Simulation summary

| Formula | Symmetry | System | Method | Result |
|---|---|---|---|---|
| monoclinic gadolinium oxide (20-1) surface | C2/m, #12 | top layer O, then O and 2 Gd | r2SCAN | moment within spheres of topmost atoms (Gd) 6.83 μB |
| ZnNi$_2$O$_3$(O$_2$) | C2/m, #12 | (001) facet, top layer NiO, then O | r2SCAN | moment within spheres of topmost atoms (Ni) 0.95 μB |
| CaCuP$_2$O$_7$ (001) surface | P2$_1$/c, #14 | top layer a half layer of O, then P, O, O, a half layer of O and Cu | r2SCAN | moment within spheres of topmost atoms (Cu) 0.58 μB |
| Co$_3$Cr$_4$(PO$_4$)$_6$ (010) surface | P-1, #2 | top layer O (out of CrO$_3$), then CrO$_2$ (out of CrO$_3$) and P | r2SCAN+U | moment within spheres of topmost atoms (Cr) 2.31 μB; moment within spheres of topmost atoms (Co) 2.54 μB |
| MnAl3 | I4/mmm | (112) surface, ending in MnAl3 over MnAl3 | r2SCAN | moment within spheres of topmost atoms (Mn) 3.32 μB |
| Ba$_2$NiTeO$_6$ (10-14) surface | R-3m, #166 | top layer a half layer of Ba, then O | r2SCAN+U | moment within spheres of topmost atoms (Ni) 1.51 μB |
| infinite-layer CaCuO$_2$ (001) surface | - | top layer a half layer of CuO$_2$, then Ca | r2SCAN | moment within spheres of topmost atoms (Cu) 0.43 μB |
| PuGa2 | P6/mmm | (10-10) surface, ending in half a plane of Pu over Ga | r2SCAN | moment within spheres of topmost atoms (Pu) 5.29 μB |
| CeCuSb2 | P4/nmm | (101) surface, ending in Sb over CuSb | r2SCAN | moment within spheres of topmost atoms (Ce) 1.04 μB |
| barium copper vanadium oxide (BaCuV$_2$O$_7$) | Pnma, #62 | (100) facet, top layer Ba, then 2 O | r2SCAN | moment within spheres of topmost atoms (Cu) 0.68 μB |
| plutonium monosulfide (01-12) surface | R-3m, #166 | top layer PuS, then PuS | r2SCAN | moment within spheres of topmost atoms (Pu) 4.93 μB |
| bismuth iridium oxide (Bi$_6$IrO$_{12}$) | R-3, #148 | (11-20) facet, top layer Bi, then O and BiO | r2SCAN | moment within spheres of topmost atoms (Ir) 1.01 μB |